{"compound": "InRbCs2O3", "space_group": "C2/m", "method": "HSE", "calculated least direct gap [eV]": 3.57, "calculated band gap with spin-orbit coupling [eV]": 3.57}
{"compound": "WCrCa2O6", "space_group": "P-1", "method": "HSE", "calculated least direct gap [eV]": 0.99}
{"compound": "PtCuNaO4", "space_group": "Imma", "method": "r²SCAN", "calculated least direct gap [eV]": 0.56, "calculated band gap with spin-orbit coupling [eV]": 0.50}
{"compound": "P5N5Br10", "space_group": "P-1", "method": "HSE", "calculated least direct gap [eV]": 4.63, "calculated band gap with spin-orbit coupling [eV]": 4.57}